DFT results

| Compound | Symmetry | System | Theory | Remark | CBM effective mass [mₑ] |
|---|---|---|---|---|---|
| MgHfO3 | P4mm | - | LDA+U | - | 0.40 |
| HfIn2MgO6 | P-3m1 | uniaxial strain ∥ [11-20]: +1.5% | r2SCAN+D3(BJ)-ATM | - | 0.33 |
| ordered Hf0.25Zr0.75O2 | P-4m2 | uniaxial strain ∥ [110]: +0.8% | DFT-PBEsol | - | 0.81 |
| HgZn7SeTe7 | Pm | +2% uniaxial strain along [001] | DFT-r2SCAN | - | 0.11 |
| Zn5CdS5Se | P3m1 | - | DFT-PBE | - | 0.15 |
| Si2P2O | Cmc2_1 | -1% equibiaxial strain in (001) | PBE+D4 | doubtful: the k-points may have missed a band edge, or a crossing of bands | 0.38 |
| ordered Ta1.5Nb0.5O5 | Pm | - | DFT (LDA) | - | 0.70 |
| ZnN2O6 | Pa-3 | +3% uniaxial strain along [111], other dimensions held | DFT-PBEsol | - | 5.85 |
| Ge2PBr | - | 2D sheet | DFT-PBEsol | - | 0.18 |
| PbCl2-type barium chloride | - | - | DFT-PBEsol | - | 0.70 |
| ordered GeZr0.5Ti0.5O3 | Pmm2 | - | mBJ | doubtful | 2.45 |
| ordered Sc0.6In0.2Ga0.2N | Cm | - | DFT-PBEsol | - | 0.46 |
| Ba3HfTi2O9 | P4/mmm | at 3 GPa | DFT-PBE | - | 0.63 |
| CaBaTi2O6 | P4/mmm | on the lattice of CaPbTi2O6 | DFT-PBE | - | 0.58 |
| Al3GaIn2N6 | Cm | +1.5% (001) biaxial strain, out-of-plane dimension fixed | DFT-PBEsol | - | 0.19 |
| ordered In0.5Ga1.5O3 | R3 | lattice fixed to that of Al3InO6 | DFT-PBE | - | 0.24 |
| CuScOSe | Pmm2 | - | optB88-vdW | doubtful: the gap is so narrow that the bands may be inverted | 0.47 |
| ordered Ga0.5Al0.5P0.5As0.5 | P3m1 | -0.5% equibiaxial strain in (0001) | DFT-PBEsol | - | 0.31 |
| ordered Sn0.25Ge0.5Si0.25O2 | Pmmm | - | mBJ | - | 0.30 |
| MgCaF4 | Cmc2_1 | - | DFT-PBE | - | 0.60 |
| NbVLi2O6 | R-3 | lattice fixed to that of Li2TaNbO6 | DFT-PBEsol | - | 0.52 |
| Si2GeO6 | C222 | +2% (100) biaxial strain, out-of-plane dimension fixed | PBE+D3(BJ) | - | 0.53 |
| Ga3NSe3 | P-62m | - | PBE+D3(BJ) | - | 0.25 |
| ZrPbCO | P3m1 | - | DFT (LDA) | doubtful: the gap is so narrow that the bands may be inverted | 0.64 |
| Sn3SiO8 | Immm | - | RPBE | - | 0.23 |
| GeFCl | P4/nmm | - | DFT (LDA) | - | 0.41 |
| GeSi2N4 | P2_1/m | under +4.5% shear between [010] and [100] | DFT-PBE | - | 0.42 |
| SnCd2Pb2S5 | R3m | - | DFT-PBEsol | doubtful | 0.21 |
| SnTiSr2O6 | I4/m | -4.5% (100) biaxial strain, out-of-plane dimension fixed | DFT-PBEsol | doubtful | 0.94 |
| ordered Zr0.75Ti0.25Se2 | I-42m | - | DFT-PBEsol | doubtful: the gap is so narrow that the bands may be inverted | 0.26 |
| KCsTeCl6 | F-43m | uniaxial strain ∥ [110]: +2% | DFT-PBEsol | doubtful | 0.67 |
| ordered Sr0.5Ba0.5HfO3 | P4/mmm | - | DFT-PBE | - | 0.49 |